S<sub>2</sub>SeTe<sub>3</sub>Zn<sub>6</sub> (P31m)
functional: Stillinger-Weber (force field)
Voigt–Reuss–Hill shear modulus: 35.22 GPa
Hill Young's modulus E<sub>H</sub>: 93.37 GPa
maximum phonon frequency at Γ (simulation cell): 412.4 cm⁻¹
mixing enthalpy with respect to P3m1 Zn<sub>2</sub>SeTe and P3m1 Zn<sub>2</sub>STe: -1.346 meV/atom